Computed values

According to PBEsol, anatase IrO2 (I41/amd) has an ω$_{ln}$ of 32.1 meV, an intrinsic London penetration depth of 60 nm, a ξ$_{clean}$ of 1214 nm and a λ⟨ω²⟩ of 721 meV².
As measured, LaAlO3 (R-3c) has a formation enthalpy of -1801.6 kJ/mol, or -3.7345 eV/atom (perovskite, 298 K). At the r2SCAN level, rhombohedral LaAlO3 (R-3c) shows an E$_{f}$ of -3.6 eV atom⁻¹.
According to LDA, Rb$_{2}$BeSiO$_{4}$ (F$\bar{4}$3m) has a total magnetic moment per atom of 0.0 μ_B/atom.
According to rev-vdW-DF2, HgTaS$_{2}$ (Aem2) has an average volume per atom of 22 Å³ per atom.
According to HSE06, ZrTi$_{2}$S$_{6}$ (R$\bar{3}$) has a theoretical bandgap of 1.1 eV.
According to r²SCAN+rVV10, YSeCl (Pmmn) has a total magnetic moment per atom of 0.0 μ_B/atom.
At the BSE on r²SCAN level, Li$_{2}$HCl$_{3}$ (R$\bar{3}$m) shows a X-ray linear dichroism (XLD) at the lithium K edge of 7.75 Mb and a BSE depth of the lowest-energy Li K-edge XAS peak below the CBM of 1.2 eV.
According to HSE06, ScIn$_{2}$Cl$_{4}$F (P4/mmm) has a theoretical minimum vertical gap between the valence and conduction bands of 2.61 eV.
According to r2SCAN, Cs2TiP2 (Ibam) has an average volume per atom of 35 Å³ per atom.
At the r2SCAN level, KLi$_{2}$Pd$_{2}$ (P4/nmm) shows an average volume per atom of 23 Å³ per atom.
At the r2SCAN level, NaAuAl (Pnma) shows a total magnetic moment per atom of 0.0 μ_B/atom.
According to r2SCAN, LiCa$_{2}$Pt$_{2}$ (Immm) has an average volume per atom of 21 Å³ per atom.
According to r2SCAN, SrCaNi$_{2}$P$_{2}$ (P6$_{3}$/mmc) has an average volume per atom of 19 Å³ per atom.
According to PBE, LaBeI (P$\bar{3}$m1) has a total magnetic moment per atom of 0.0 μ_B/atom.
At the HSE06 level, BeGa$_{2}$O$_{4}$ (Fd$\bar{3}$m) shows a theoretical minimum vertical gap between the valence and conduction bands of 5.92 eV.
According to r²SCAN+rVV10, BaMgBi$_{2}$ (I4/mmm) has a width of the transparency window above the lowest plasmon of 0.00 eV, a width of the hyperbolic energy window of 1.21 eV, a chroma of 13, a CIELAB lightness of 62, an a* (+ red, − green) of -2 and a b* value of -13.
At the r2SCAN level, NaNbO3 (R3c) shows an ε$_{inf}$ of 4.78, a frequency of the lowest-lying optical mode of 100 cm⁻¹, a highest Γ-point phonon frequency including LO–TO splitting of 916 cm⁻¹ and a vibrational frequency of sodium moving in phase with its own copies of 188 cm⁻¹.
At the r2SCAN level, CeThSb$_{2}$N$_{2}$ (P4mm) shows a total magnetic moment per atom of 0.0 μ_B/atom.
At the an independent-particle absorption spectrum (r²SCAN+rVV10, shifted to HSE06's gap) level, Sn$_{3}$F$_{8}$ (P2$_{1}$/c) shows a birefringence at 589 nm of 0.049, a real refractive index (589 nm) of 1.76 and a theoretical absorption onset offset E$_{onset}$ − E$_{g}$ of 0.20 eV.
At the PBE level, CaOsBeH6 (R3m) shows an E$_{f}$ of -0.2 eV atom⁻¹.
According to a calculation of effective masses (r²SCAN on HSE06's structure, without spin-orbit coupling), CuMg$_{4}$AsS$_{3}$ (P3m1) (remark: or more) has a m$_{h}$* along the heaviest direction of 50 m₀.
According to HSE06, BiTaO$_{4}$ (P2/c) (remark: without LO-TO splitting) has an ω$_{max}$(Γ) of 772 cm⁻¹.
At the r2SCAN level, ordered Ta$_{0.5}$Nb$_{0.5}$B$_{2}$ (Immm) shows a √⟨v_F²⟩ of 8.65 10⁵ m/s.
According to r²SCAN+rVV10, NaBBr4 (Cmcm) has a frequency of the lowest-lying optical mode of -12 cm⁻¹ and a highest Γ-point phonon frequency including LO–TO splitting of 631 cm⁻¹.
At the r2SCAN level, Ba$_{2}$ScHO$_{3}$ (I4mm) shows an average volume per atom of 17 Å³ per atom.
At the G0W0 with spin-orbit coupling level, Li$_{4}$CdN$_{2}$ (R3m) shows a theoretical bandgap of 2.0 eV.
At the r2SCAN level, NiAlSi (F$\bar{4}$3m) shows a lowest principal plasma energy of 7.35 eV, a planar-surface α$_{s}$ of 34 %, a localised surface plasmon Q factor (−ε$_{1}$/ε$_{2}$) for 532 nm light of 0.00, a reflectance R at λ = 532 nm of 25 %, a T$_{vis}$ (daylight, 10 nm thick film) of 67 % and an absolute reflectance anisotropy between polarizations at 532 nm of 0 points.
At the r²SCAN+rVV10 level, Nb$_{2}$PTe$_{2}$ (R$\bar{3}$m) shows an E$_{f}$ of -0.7 eV atom⁻¹.
According to r2SCAN, MgPdAl$_{2}$ (Fm$\bar{3}$m) has a D$_{calc}$ of 4.91 g/cc, a ΔE vs. competing phases of 233 meV atom⁻¹, a cohesive energy E$_{c}$ of 3.56 eV atom⁻¹ and a DOS at the Fermi level of 0.43 per eV per atom.
At the r2SCAN level, Mg$_{2}$Ti$_{2}$AlB$_{10}$ (P6/mmm) shows a total magnetic moment per atom of 0.0 μ_B/atom.
According to r²SCAN, from the optical spectrum, LiTl$_{2}$Bi (Fm$\bar{3}$m) has a conduction-electron plasma energy of 2.02 eV.
At the r2SCAN level, MoTeSe (P6$_{3}$mc) shows an average electron effective mass of 0.58 m₀.